Computed values

BGa2N4Sc (P3m1) / r2SCAN / atomic volume 10.8 Å³/atom